Calculated properties

Ti$_{3}$CoRh$_{2}$ in P4/mmm / HISS (remark: doubtful) / spin polarisation near the Fermi level: 32.79 %
Ti4WCo5 in P4/mmm / MS-B86bl (remark: doubtful) / spin polarisation near the Fermi level: 40.24 %
CoRh in Amm2, same cell size and shape as FeCo / PBEsol / spin polarisation near the Fermi level: 20.07 %
FeIr$_{7}$ in Fm$\bar{3}$m, 10 GPa / AM05 (remark: not the ground state) / spin polarisation near the Fermi level: 24.02 % / largest local magnetic moment (spin contribution): 2.391 Bohr magnetons
V6CuAu in Pm-3 / r2SCAN / spin polarisation near the Fermi level: 32.37 % / largest local magnetic moment (spin contribution): 0.375 Bohr magnetons
MnWPt$_{10}$ in C2/m / HSE06 (remark: not the ground state) / spin polarisation near the Fermi level: -10.64 % / largest local magnetic moment (spin contribution): 4.404 Bohr magnetons
CuAl$_{2}$O$_{4}$ in Fd$\bar{3}$m / r2SCAN / spin polarisation near the Fermi level: -97.01 % / largest local magnetic moment (spin contribution): 0.672 Bohr magnetons
cubic BaFeO$_{3}$ / r2SCAN (remark: doubtful) / spin polarisation near the Fermi level: 80.16 %